Computed values

| compound | space group | system | theory | enthalpy of dissolution per Li atom [eV] | enthalpy of solution of Li at saturation [eV] | relaxation volume of the Li solute [Å³] |
|---|---|---|---|---|---|---|
| Fe3Ir4 | I4/mmm | dilute Li solute | DFT (r2SCAN) | -0.32 | 0.39 | -0.9 |